At the transition-state theory on r2SCAN+rVV10 level, the etch step (*Si)SiH2(OH) + H2O(g) → *SiH + SiH2(OH)2(g) (H2O breaking the last Si-Si back bond) on Si(111) with a single hydrogen atom chemisorbed on each first-layer silicon atom (supercell cross-section 1.15 nm²) (remark: this method missed its lab check on barriers) shows a base-10 logarithm of the reaction rate in s⁻¹ per unoccupied site, starting from the gaseous reactant at 1 Torr and 25 °C of -14.7, a base-10 logarithm of the reaction rate in s⁻¹ per unoccupied site, starting from the gaseous reactant at 1 Torr and 250 °C of -7.4, a base-10 logarithm of the reaction rate in s⁻¹ per unoccupied site, starting from the gaseous reactant at 1 Torr and 600 °C of -3.4, a log10 of the rate constant in s⁻¹ for passage from the adsorbed state through the TS at 25 °C of -11.1, a log10 of the rate constant in s⁻¹ for passage from the adsorbed state through the TS at 250 °C of -1.5 and a log10 of the rate constant in s⁻¹ for passage from the adsorbed state through the TS at 600 °C of 3.6.
According to transition-state theory on HSE06-D3(BJ)//r2SCAN+rVV10, the reaction Si3H8(g) → Si2H5* + SiH3* (dissociative adsorption; Si2H5 goes to the Ge atom and SiH3 to the Si atom) at the two atoms of one dimer (bare Si and bare Ge) on otherwise hydrogen-covered silicon (001)-(2×1) surface (periodic surface cell, 2.36 nm²) (remark: r2SCAN+rVV10 missed its lab check on barriers) has a log₁₀ of the rate of crossing the barrier from the gas, per free site, in s⁻¹, at p = 1 Torr and T = 400 °C of 3.6, a log₁₀ of the rate of crossing the barrier from the gas, per free site, in s⁻¹, at p = 1 Torr and T = 600 °C of 2.9, a log₁₀ of the rate of crossing the barrier from the gas, per free site, in s⁻¹, at p = 1 Torr and T = 800 °C of 2.5, a log₁₀ of the rate of crossing the barrier from the gas, per free site, in s⁻¹, at p = 1 Torr and T = 1000 °C of 2.2, a common logarithm of the rate constant in s⁻¹ for the adsorbed reactant to cross the barrier at 400 °C of 10.1 and a common logarithm of the rate constant in s⁻¹ for the adsorbed reactant to cross the barrier at 600 °C of 10.6.
At the transition-state theory on HSE06-D3(BJ)//r2SCAN+rVV10 level, the reaction O-Hf(C5H5)(NMe2)2* + HCOOH → O-Hf(C5H5)(NMe2)(O2CH)* + HNMe2 (co-reactant's ligand exchange; following O-H* + HfCp(NMe2)3 → O-Hf(C5H5)(NMe2)2* + HNMe2; the grafted Hf is bonded to one O of the surface) on hydroxylated α-cristobalite SiO₂(101) with 4.9 single silanols per nm² (periodic surface cell, 1.63 nm²) (remark: r2SCAN+rVV10 missed its lab check on barriers) shows a log₁₀ of the rate of crossing the barrier from the gas, per free site, in s⁻¹, at p = 1 Torr and T = 100 °C of 4.8, a log₁₀ of the rate of crossing the barrier from the gas, per free site, in s⁻¹, at p = 1 Torr and T = 200 °C of 4.0, a log₁₀ of the rate of crossing the barrier from the gas, per free site, in s⁻¹, at p = 1 Torr and T = 300 °C of 3.5, a log₁₀ of the rate of crossing the barrier from the gas, per free site, in s⁻¹, at p = 1 Torr and T = 400 °C of 3.1, a common logarithm of the rate constant in s⁻¹ for the adsorbed reactant to cross the barrier at 100 °C of 11.2 and a common logarithm of the rate constant in s⁻¹ for the adsorbed reactant to cross the barrier at 200 °C of 11.3.
According to transition-state theory on rev-vdW-DF2//r2SCAN+rVV10, the reaction Ge2H6(g) → Ge2H5* + H* (dissociative adsorption) at the two atoms of one dimer (bare Ge and bare Ge) on 2×1 reconstruction of the clean Ge(001) surface (periodic surface cell, 2.56 nm²) (remark: r2SCAN+rVV10 missed its lab check on barriers) has a log₁₀ of the rate of crossing the barrier from the gas, per free site, in s⁻¹, at p = 1 Torr and T = 300 °C of 0.1, a log₁₀ of the rate of crossing the barrier from the gas, per free site, in s⁻¹, at p = 1 Torr and T = 400 °C of 0.3, a log₁₀ of the rate of crossing the barrier from the gas, per free site, in s⁻¹, at p = 1 Torr and T = 500 °C of 0.5, a common logarithm of the rate constant in s⁻¹ for the adsorbed reactant to cross the barrier at 300 °C of 7.1, a common logarithm of the rate constant in s⁻¹ for the adsorbed reactant to cross the barrier at 400 °C of 7.9 and a common logarithm of the rate constant in s⁻¹ for the adsorbed reactant to cross the barrier at 500 °C of 8.4.
At the transition-state theory on ωB97M-V//r2SCAN+rVV10 level, the reaction AlCH3(g) + H* → AlH(CH3)* (insertion in a surface bond) at a surface Si atom at a step's edge on step-and-terrace 4H-SiC(0001̄) surface, H-covered, with a step height of one bilayer (periodic surface cell, 2.62 nm²) (remark: not checked against measurements) shows a log₁₀ of the rate of crossing the barrier from the gas, per free site, in s⁻¹, at p = 1 Torr and T = 1100 °C of -1.6, a log₁₀ of the rate of crossing the barrier from the gas, per free site, in s⁻¹, at p = 1 Torr and T = 1350 °C of -0.8, a log₁₀ of the rate of crossing the barrier from the gas, per free site, in s⁻¹, at p = 1 Torr and T = 1600 °C of -0.3 and a common logarithm of the rate constant in s⁻¹ for the adsorbed reactant to cross the barrier at 1100 °C of 6.6.
According to transition-state theory on HSE06-D3(BJ)//r2SCAN+rVV10, the etch step (*N)SiF3 + HF(g) → *NH + SiF4(g) (HF breaking the last Si-N back bond; once the site has reacted with 2 HF) on amorphous Si3N4 with 4.3 F and 4.3 NH per nm² (at the Si that starts bonded to F at 1.57, F at 1.58, F at 1.58 and N at 1.67 Å, whose 1.67 Å bond breaks, 1.16 nm² cell) (remark: r2SCAN+rVV10 missed its lab check on barriers; its edge-sharing tetrahedra may be unusually reactive; one patch of a glass that a learned potential made; one site of one small amorphous model; the surface is metastable, as it has a lower form) has a base-10 logarithm of the reaction rate in s⁻¹ per unoccupied site, starting from the gaseous reactant at 1 Torr and 25 °C of -9.7, a base-10 logarithm of the reaction rate in s⁻¹ per unoccupied site, starting from the gaseous reactant at 1 Torr and 250 °C of -4.6, a base-10 logarithm of the reaction rate in s⁻¹ per unoccupied site, starting from the gaseous reactant at 1 Torr and 600 °C of -1.9, a log10 of the rate constant in s⁻¹ for passage from the adsorbed state through the TS at 25 °C of -4.5 and a log10 of the rate constant in s⁻¹ for passage from the adsorbed state through the TS at 250 °C of 2.2.
According to transition-state theory on HSE06-D3(BJ)//r2SCAN+rVV10, the reaction SiH4(g) → SiH3* + H* (dissociative adsorption; SiH3 goes to the As atom and H to the Al atom) at two bonded surface atoms (bare Al and bare As) on bare AlAs (110) surface (slab area 1.36 nm² per cell) (remark: r2SCAN+rVV10 missed its lab check on barriers) has a base-10 logarithm of the forward reaction rate (s⁻¹ per vacant site) for the gaseous reactant at 1 Torr and 400 °C of 0.2, a base-10 logarithm of the forward reaction rate (s⁻¹ per vacant site) for the gaseous reactant at 1 Torr and 550 °C of 0.6, a base-10 logarithm of the forward reaction rate (s⁻¹ per vacant site) for the gaseous reactant at 1 Torr and 700 °C of 0.9, a lg(k/s⁻¹) for passage over the barrier from the adsorbed state at 400 °C of 5.8, a lg(k/s⁻¹) for passage over the barrier from the adsorbed state at 550 °C of 6.8 and a lg(k/s⁻¹) for passage over the barrier from the adsorbed state at 700 °C of 7.5.